Simulation summary

cubic Co(001) slab in #225, 10.4 Å film; WC (remark: doubtful: it includes the strain energy of another functional's geometry); surface energy per unit area: 2.9 J m⁻² [measured: Co (Fm-3m): mean surface energy 1.95 J/m² (solid at melting point)]
fluorite-type CoSi₂(111) slab in #225, 9.3 Å film; PBEsol (remark: doubtful: it includes the strain energy of another functional's geometry); surface energy per unit area: 1.8 J m⁻²
hexagonal AuAg₃(0001) slab in #194, 4.7 Å film; RPBE (remark: doubtful: it includes the strain energy of another functional's geometry); surface energy per unit area: 0.4 J m⁻²
NaCl-type SrO(110) slab, 9.0 Å film; LDA; surface energy per unit area: 1.4 J m⁻²
hexagonal Mn₂BiAs(112̄0) slab in #187, 3.8 Å film; MACE-MPA-0 (machine-learned potential); surface energy per unit area: 0.5 J m⁻²
tetragonal ZrCrRu₂(110) slab in #123, 4.5 Å film; RPBE (remark: doubtful: it includes the strain energy of another functional's geometry); surface energy per unit area: 1.8 J m⁻²
B4 MgSe(112̄0) slab, 4.2 Å film; PET-OMAD-S (machine-learned potential); surface energy per unit area: 0.4 J m⁻²
monoclinic ordered TiSi₀.₅Ge₀.₅(010) slab in #11, 9.1 Å film; LDA (remark: doubtful: it includes the strain energy of another functional's geometry); surface energy per unit area: 2.1 J m⁻²